We ran self-consistent phonons (a learned potential corrected by r2SCAN+U, on DFT's structure as the potential relaxed it when warm) on hexagonal SrNiO3 (space group P63/mmc) (temperature: 300) and found that its degree of anharmonicity σ at room temperature excluding zero-point motion (SCPH, potential corrected to r2SCAN+U) is 0.21.